Calculated properties

NiFeB (space group P4/mbm) by r²SCAN => highest magnetic moment on any atom 2.37 Bohr magnetons, magnetization 1.17 T, unsigned degree of spin polarisation at EF 66 %, energy advantage of parallel spin alignment over the best alternative arrangement 15 meV per magnetic atom
Al₃CrMoSi (space group C2) by r²SCAN => highest magnetic moment on any atom 2.64 Bohr magnetons, magnetization 0.00 T, unsigned degree of spin polarisation at EF 0.00 %, energy advantage of parallel spin alignment over the best alternative arrangement -7 meV per magnetic atom
FeVO4 (space group P-1) by r2SCAN+U => highest magnetic moment on any atom 3.86 Bohr magnetons, magnetization 0.00 T, energy advantage of parallel spin alignment over the best alternative arrangement -11 meV per magnetic atom
CuPdVO6 (space group P21212) by r²SCAN => highest magnetic moment on any atom 0.87 Bohr magnetons, magnetization 0.00 T, unsigned degree of spin polarisation at EF 0.00 %, energy advantage of parallel spin alignment over the best alternative arrangement -80.5 meV per magnetic atom
GeMoO₄ (space group Cmmm) by r2SCAN+U => highest magnetic moment on any atom 1.06 Bohr magnetons, magnetization 0.00 T, energy advantage of parallel spin alignment over the best alternative arrangement -159.4 meV per magnetic atom
Al₂PdNi₇ (space group P4/m) by r²SCAN => highest magnetic moment on any atom 0.54 Bohr magnetons, magnetization 0.33 T, unsigned degree of spin polarisation at EF 64 %, energy advantage of parallel spin alignment over the best alternative arrangement 33 meV per magnetic atom
Ni2Ir3Ga3 (space group R-3m) by r²SCAN (remark: the magnetic order is undecided) => highest magnetic moment on any atom 0.25 Bohr magnetons, magnetization 0.00 T, unsigned degree of spin polarisation at EF 0.00 %, energy advantage of parallel spin alignment over the best alternative arrangement 0.0 meV per magnetic atom
Ag₆Ba₁₂Na (space group Im3̄) by r²SCAN (remark: the magnetic order is undecided) => highest magnetic moment on any atom 0.01 Bohr magnetons, magnetization 0.01 T, unsigned degree of spin polarisation at EF 1 %